We ran PBEsol on Pd₆CuIn₂ (#12) and found that its average distance from the Cu site to its 14 nearest neighbors is 2.880 Å.